Computed values

DD-PBE0 + transition-state theory with r2SCAN prefactors predicts that interstitial F in amorphous In-Zn oxide (In:Zn = 1:5) (mean over sites) (remark: a learned potential made the glass; not checked against measurements; a lower hop is often missed; one hop doesn't show how mobile it is) has a log10 of the F jump frequency per second via the lowest-barrier path, q = -1, at 100 °C of 0.3, a log10 of the F jump frequency per second via the lowest-barrier path, q = -1, at 250 °C of 4.0 and a log10 of the F jump frequency per second via the lowest-barrier path, q = -1, at 400 °C of 6.1.
RPBE gives Sn substituting for Al at the Σ3 (111)[1-10] symmetric tilt grain boundary in NiAl with the CsCl structure (area per solute atom of 0.57 nm²) (remark: not checked against measurements) an impurity segregation energy at the most favourable site with respect to a substitutional lattice site in bulk NiAl (negative = exothermic) of -0.82 eV.
DD-PBE0 on HSE06 geometries predicts that a Hf–Hf defect pair (Hf_{Al}–Hf_{Al}) in wurtzite AlN (P6₃mc) (charge +1, spin 1/2, about Cs symmetry, nucleus: Al with 4 N at 1.86 to 1.90 Å, 3.15 Å from the atom with the most spin, mean of 2 alike) (remark: the isotropic part lacks core polarization) has a ²⁷Al isotropic hyperfine coupling constant of 16.0 MHz and a ²⁷Al anisotropic hyperfine constant b (A∥ = a + 2b) of 0.88 MHz.
r2SCAN meta-GGA gives Sb diffusing interstitially in zinc-blende InP (path: the lowest for long-range travel, charge +1) (remark: a rival form or path lies close; this method missed its lab check) a migration barrier at a hydrostatic volumetric strain of -1.5% of 1.035 eV, a migration barrier at a hydrostatic volumetric strain of +1.5% of 1.071 eV, an E_m at -2% biaxial (001) in-plane strain, most favourable orientation of 1.205 eV, an E_m at +2% biaxial (001) in-plane strain, most favourable orientation of 1.155 eV, an E_m under [110] uniaxial stress at -1% strain (most favourable orientation) of 1.079 eV and an E_m under [110] uniaxial stress at +1% strain (most favourable orientation) of 1.054 eV.
r2SCAN+rVV10 predicts that the reaction Si-C + CH3OH → Si-OCH3 + H-C of one molecule with one Si-C bond in amorphous Si₄₂C₁₀O₆₄ cell representing H-free SiOC with 9 at.% C (at a representative 1.93 Å Si–C bond, with the attacked Si coordinated by 2 O and 2 C, and the leaving C by 4 Si at 109°, 113° and 117° to that bond) (remark: not checked against measurements; the glass is a bond-switching model; other bonds change too) has an E(pre-reaction complex) − E(empty glass) − E(free molecule) of -0.85 eV.
r2SCAN+rVV10 gives one Cd adatom on free-standing monolayer 1T-PtSe₂ with one Pt vacancy (remark: not checked against measurements; may not be converged; a trap on the path costs more to leave; from below, a trap on the path costs more to leave; leaving the opening costs more; this method shows no barrier at that structure) an out-of-plane diffusion barrier across the sheet from the top side, from the landing site of -0.19 eV.
DFT (PBEsol) gives the band of the O-C stretch of CH3 bonded to O (the higher in wavenumber of 2 such; 2 modes per cell) at the reacting site after the step Hf-O-H* + Ti(OMe)4 → Hf-O-Ti(OMe)3* + MeOH (earlier: HfCl4 binds at O-H and loses Cl as HCl, then H2O replaces the grafted group's Cl with OH, releasing HCl (three times)) on alpha-cristobalite SiO₂ (101) surface carrying 4.9 × 10¹⁴ single silanols/cm² (in-plane cell area of 1.6 nm²) (remark: not checked against measurements; the product may have lower forms) an out-of-plane IR intensity per cell of 250 km/mol.
r2SCAN+rVV10 gives Ca-substituted BaTiO₃ perovskite (1 Ca replacing Ti, 1 O vacancy, 8-f.u. cell) (relaxed to zero stress, lowest-energy configuration sampled, SG P1) (remark: not checked against measurements; functionals give different space groups) a maximum atomic displacement of Ba relative to its ideal position of 0.22 angstrom.
ωB97M-V/SMD//B3LYP-D4 predicts that H₃PO₄-facilitated water attack on cluster-modeled SiGe (GeH(SiH₃)₂-SiH₃) with Ge-Si bond rupture in an aqueous medium (1 M etchant, +3 explicit H2O, direct reaction, no adduct formed) (remark: this method missed its lab check; a lower path may exist; ωB97M-V's barriers for Ge and SiGe are far above those from measured etch rates) has a gas-phase electronic term ΔE‡_gas of the Gibbs energy of activation at 25 °C of 177.1 kJ/mol, a ΔΔG‡_solv (continuum model, 25 °C) of -16.3 kJ/mol, a vibrational zero-point term in the activation Gibbs energy at T = 25 °C of -10.6 kJ/mol, a ΔH‡_thermal (25 °C, excl. ZPE) of 2.6 kJ/mol and an entropy correction (-TΔS) to the Gibbs activation energy at 25 °C of 49.6 kJ/mol.
r2SCAN with half a core hole predicts that an O atom (neighbours Ga at 1.87 Å (which has 4 O), Ga at 1.95 Å (6 O), In at 2.07 Å (5 O)) in amorphous InGaZnO4 (cooled at 3 K/ps) (defect-free, quenched sample 5, 1 eV broadening, energy scale calibrated to ZnO's measured peak) (remark: such values missed their lab check; a learned potential made the glass) has an O K-edge absorption threshold (taken at a cross-section of 0.25 Mb) of 532.14 eV, a centroid energy of the O K-edge absorption spectrum between 528 and 548 eV of 539.05 eV, an energy of the 1st of 5 peaks in the oxygen K-edge X-ray absorption spectrum of 535.1 eV, an energy position of oxygen K-edge XANES peak 2 of 5 of 537.4 eV, an energy of the 3rd of 5 peaks in the O K-edge XAS spectrum of 539.9 eV and an energy position of peak 4 of 5 in the O K-edge X-ray absorption near-edge structure of 541.3 eV.
r2SCAN meta-GGA predicts that an O atom (bonded to 1 Ga and 2 Zn at 1.83 to 1.94 Å) in amorphous Ga-Zn-O with Ga:Zn = 5:1 (non-defective cell, melt-quench realization 5) (remark: such values missed their lab check; a learned potential made the glass) has a NQCC C_Q for ¹⁷O of 4.59 MHz and a quadrupolar asymmetry parameter η_Q of 0.23.
transition-state theory with Eckart tunneling on CCSD(T)//ωB97X-D3(BJ) gives the gas-phase ligand exchange GaH2(CH3) + SiH4 → GaH3 + SiH3CH3 (remark: not checked against measurements; its basis overbinds saddles with such heavy atoms, so the barrier is probably too low) a log₁₀ of the second-order rate constant (cm³ molecule⁻¹ s⁻¹) in the infinite-pressure limit at 100 °C of -29.6, a log₁₀ of the second-order rate constant (cm³ molecule⁻¹ s⁻¹) in the infinite-pressure limit at 200 °C of -26.2, a log₁₀ of the second-order rate constant (cm³ molecule⁻¹ s⁻¹) in the infinite-pressure limit at 300 °C of -23.9 and a log₁₀ of the second-order rate constant (cm³ molecule⁻¹ s⁻¹) in the infinite-pressure limit at 400 °C of -22.2.
DFT (PBEsol) gives a single W adatom on one pseudomorphic layer of Ir grown on Rh(111) (remark: the same calculation in r2SCAN+rVV10 missed its lab check on metal adatoms; the added element's arrangement is assumed) an adsorption energy relative to the free atom (negative = bound) of -7.434 eV.
ωB97X-D3(BJ) gives the product complex of the gas-phase ligand exchange Ir(CH3)F5 + Al(CH3)3 → Ir(CH3)2F4 + Al(CH3)2F (quartet) a ΔS(298 K, 1 bar) relative to separated reactants of -144.3 J/(mol K), a F···Al separation in the shorter of the additional bonds joining the reactants of 1.77 angstrom, a F–Al Mayer bond order (shorter extra bond linking the reactants) of 0.72, a r(F-Al) for the longer additional inter-reactant bond of 1.89 angstrom, a Mayer bond order of the longer additional F-Al bond between the two reactants of 0.51 and a Hirshfeld fragment charge (first reactant) of -0.42 e.
harmonic transition-state theory on r2SCAN+rVV10//rev-vdW-DF2 predicts that the reaction Si3H8* → SiH3SiHSiH3* + H* on Ni/Si-terminated NiSi(111) precovered with 1.9 dmap per nm² (1.54 nm² cell, dmap: 1-dimethylamino-2-propoxide) (remark: the same calculation in rev-vdW-DF2 missed its lab check on clean surfaces' barriers; an adsorbed state may be short-lived; it may split as it lands; the layer has a lower arrangement that the search missed) has a decadic logarithm of the forward rate coefficient in s⁻¹ at 200 °C of 11.1, a decadic logarithm of the forward rate coefficient in s⁻¹ at 300 °C of 11.2 and a decadic logarithm of the forward rate coefficient in s⁻¹ at 400 °C of 11.2.
HSE06 hybrid DFT gives vanadium at the Ga position in beta-Ga₂O₃ (charge 0, spin 1, on the Ga site with 6 O at a mean 2.00 Å, about Cs symmetry) a N↑ − N↓ summed over all Ga atoms of 0.03 electrons, a N↑ − N↓ summed over all O atoms of 0.11 electrons and a N↑ − N↓ summed over all V atoms of 1.86 electrons.
r2SCAN+rVV10 gives an adatom of Pt on free-standing monolayer PdSe2 (pentagonal) (remark: the same atoms are lower as another defect; such values missed their lab check) a (+1/0) defect level above the top of the valence band of -0.10 eV, a (+1/0) defect level below the bottom of the conduction band of 1.71 eV, an absolute (+1/0) transition level (vacuum level = 0) of -5.71 eV, a (0/-1) defect level above the top of the valence band of 1.19 eV, a (0/-1) defect level below the bottom of the conduction band of 0.42 eV and an absolute (0/-1) transition level (vacuum level = 0) of -4.42 eV.
HSE06 hybrid DFT predicts that a near-interface Si vacancy, HfO₂/SiO₂ on (110) Si (0.6 Å into the Si from interface 4, the lower (110) face of Si against SiO2, at a site bonded to 1 O + 3 Si) (remark: one site in one model; the defect moves or rebonds away from this site) has a net spin magnetic moment in charge state -2 of 0.00 Bohr magnetons and a d_min(O-Si) across the vacancy, q = -2 of 1.64 angstrom.
rev-vdW-DF2 predicts that CCOH adsorbed on the Ir(100) surface has a nearest surface Ir distance from adsorbate C of 1.98 angstrom, an adsorbate C–C bond length of 1.43 angstrom, a carbon–oxygen bond length in the adsorbate of 1.34 angstrom and an oxygen–hydrogen bond length in the adsorbate of 0.98 angstrom.
ωB97X-D3(BJ) gives the gas-phase BH₂CH₃ + SiH₄ ligand-exchange product complex before dissociation into BH₃ and SiH₃CH₃ (singlet state) a Si–C separation for the bond created by the reaction of 1.86 angstrom and a Si-C MBO (bond formed on reaction) of 1.15.
HSE06-D3(BJ)//r2SCAN+rVV10 gives the reaction Hf(CH3COO)2* + Cl* + CH3COOH(g) → Hf(CH3COO)3* + HCl(g) at a top Hf atom (originally bonded to 4 O and 3 Cl) on chlorinated monoclinic HfO2(-111), with 9.2 Cl per nm² (1.31 nm² cell) (remark: not checked against measurements; includes the strain of a crowded layer; may include a rearrangement of the surface) an energy change on ligand uptake of -0.69 eV.
DFT-LDA predicts that polar orthorhombic (Pca21) Hf0.5Zr0.5O2 with Y on 6.25% of the cation sites and W on 3.12% of the cation sites (stress-free, one quasi-random Zr15Hf14Y2WO64 cell, uniform polarization reversal with the polar and spacer layers swapping roles) (remark: the same calculation in r2SCAN+rVV10 missed its lab check; real films switch at far lower fields) has an intrinsic coercive field from the maximum slope of the switching path, forward of 12.2 MV/cm and a backward-switching intrinsic E_c, from the steepest gradient of the energy–polarization path of 11.3 MV/cm.
r2SCAN meta-GGA predicts that Si interstitial in a-Ni₆₀Nb₄₀ (atom relaxed after insertion at the largest voids, unweighted mean over sites) (remark: a learned potential made the glass) has a QTAIM charge of Si at the saddle point of the hop with the smallest migration barrier of 0.01 e, a Si Bader volume in the transition state for the lowest-barrier migration hop of 13.0 Å^3, a magnetic moment of Si at the saddle point of the lowest-barrier hop of 0 Bohr magnetons and a shortest interatomic distance to Si at the saddle point of the minimum-barrier jump of 2.19 angstrom.
DD-PBE0 on HSE06 geometries gives a N–Mg defect pair (N_{O}–Mg_{Hf}) in ordered Hf₀.₅Zr₀.₅O₂ (Pc) (polar orthorhombic phase, Hf and Zr in alternate (001) planes, charge +2, spin 1/2, on the O site with 2 Hf and 1 Zr at a mean 2.11 Å, about C1 symmetry, nucleus: Mg with 6 O at 1.93 to 2.33 Å and 1 N at 2.30 Å, part of the defect, 2.3 Å from the atom with the most spin) a ²⁵Mg quadrupolar coupling constant C_Q of 12.3 MHz and a spin density integrated over the atom's Voronoi cell of 0.004 electrons.